[r2SCAN+rVV10] pyridine adsorbed on Ir(111), with a quarter layer of O in fcc hollows (2×2), adsorbed without dissociation, 0.98/nm² (remark: at best metastable, as a reacted form is lower in r2SCAN+rVV10): shortest bond from adsorbate N to surface Ir = 2.13 Å, largest change in C-N bond length on adsorption = 0.014 Å